First-principles data

We ran PBEsol on HSE06 bands + spin-orbit coupling on zinc-blende magnesium selenide (under biaxial strain of -1.2% in the (111) plane) and found that its mean mobility of electrons over crystal directions at 300 K is 321.4 cm2/V·s, its average electron mobility μ_e parallel to the strain plane at 300 K is 316.2 cm2/V·s, its mobility of electrons along the normal to the strained plane at T = 300 K is 331.8 cm2/V·s, its orientation-averaged mobility of holes at 300 K is 21.77 cm2/V·s, its in-plane averaged hole mobility μ_h (strained plane, T = 300 K) is 28.31 cm2/V·s and its 300 K hole mobility in the direction normal to the strained plane is 8.701 cm2/V·s. When SnMo3S5Te3 (space group P3m1) is calculated with rVV10, the mean atomic volume is 23 Å3/atom. When SrScPt2Ga2 (space group P-3m1) is calculated with optB88-vdW, the ΔH_f is -1.0 eV per atom. We ran LDA on HfZrPd2 (space group Pmmm) (in the HfZrAu2 lattice) and found that its electronic density of states near the Fermi level (within about 0.2 eV) is 1.007 states/eV per atom and its ⟨v_F⟩ is 4.278 10⁵ m/s.